Calculated properties

## orthorhombic Sc4AlN5 (Immm)
PBEsol results
lowest optical phonon at the zone centre (negative if imaginary): 90.72 cm⁻¹

## orthorhombic WVO4 (Cmmm)
PBE results
lowest optical phonon at the zone centre (negative if imaginary): 140.8 cm⁻¹

## tetragonal Ru3Ag (P4/mmm)
MACE-MPA-0 (machine-learned potential) results
lowest optical phonon at the zone centre (negative if imaginary): 86.90 cm⁻¹

## tetragonal Fe2CoNi (P4/mmm)
MACE-MPA-0 (machine-learned potential) results
lowest optical phonon at the zone centre (negative if imaginary): 166.9 cm⁻¹

## monoclinic OsRuAl4 (C2/m)
PET-MAD-S 1.6+D3(BJ) (machine-learned potential) results
lowest optical phonon at the zone centre (negative if imaginary): 129.7 cm⁻¹

## monoclinic In2Ga2AlAs5 (Cm)
PET-OMat-S (machine-learned potential) results
lowest optical phonon at the zone centre (negative if imaginary): 46.70 cm⁻¹

## HfZrN (Pmn21)
PET-OMat-S (machine-learned potential) results
lowest optical phonon at the zone centre (negative if imaginary): 53.85 cm⁻¹

## hexagonal GaVC2 (P63mc)
PET-MAD-S 1.6 (machine-learned potential) results
lowest optical phonon at the zone centre (negative if imaginary): 94.93 cm⁻¹

## trigonal Ga3PAsSb (P3m1)
PBEsol results
lowest optical phonon at the zone centre (negative if imaginary): 43.42 cm⁻¹

## trigonal InGaBP3 (P3m1)
PET-OMat-S (machine-learned potential) results
lowest optical phonon at the zone centre (negative if imaginary): 47.95 cm⁻¹

## orthorhombic TiCoNi2Si2 (Pmc21)
LDA results
lowest optical phonon at the zone centre (negative if imaginary): 106.0 cm⁻¹

## monoclinic In3GaSe3S (Pm)
SevenNet-l3i5+D3(BJ) (machine-learned potential) results
lowest optical phonon at the zone centre (negative if imaginary): 31.67 cm⁻¹

## tetragonal CoCdAs (P4/nmm)
PBEsol results
lowest optical phonon at the zone centre (negative if imaginary): 76.89 cm⁻¹

## monoclinic W2MoS3Se3 (Cm)
MACE-MPA-0+D3(BJ) (machine-learned potential) results
lowest optical phonon at the zone centre (negative if imaginary): 74.32 cm⁻¹

## monoclinic LaYSc2O6 (Cm)
MACE-MPA-0 (machine-learned potential) results
lowest optical phonon at the zone centre (negative if imaginary): 71.17 cm⁻¹

## orthorhombic lanthanum orthoantimonate (LaSbO4) (Pbcn)
PBEsol results
lowest optical phonon at the zone centre (negative if imaginary): 46.42 cm⁻¹

## orthorhombic Ta2WMo2 (Fmmm)
PET-OMAD-S (machine-learned potential) results
lowest optical phonon at the zone centre (negative if imaginary): 65.37 cm⁻¹

## rhombohedral Y2ScAlN4 (R3m)
PBE results
lowest optical phonon at the zone centre (negative if imaginary): 111.3 cm⁻¹

## monoclinic WMo3O12 (Cm)
rev-vdW-DF2 results
lowest optical phonon at the zone centre (negative if imaginary): 78.81 cm⁻¹

## hexagonal MoRuN2 (P63/mmc)
PET-OMat-S (machine-learned potential) results
lowest optical phonon at the zone centre (negative if imaginary): 72.67 cm⁻¹

## orthorhombic PtPdZn2 (Cmcm)
PET-OMAD-S (machine-learned potential) results
lowest optical phonon at the zone centre (negative if imaginary): 71.97 cm⁻¹

## Fe2Ni3 (Immm)
PET-OMat-S (machine-learned potential) results
lowest optical phonon at the zone centre (negative if imaginary): 116.0 cm⁻¹

## monoclinic YSc2InN4 (C2/m)
PBEsol results
lowest optical phonon at the zone centre (negative if imaginary): 117.1 cm⁻¹

## monoclinic Bi2BrI5 (Cm)
PET-OMat-S+D3(BJ) (machine-learned potential) results
lowest optical phonon at the zone centre (negative if imaginary): 32.34 cm⁻¹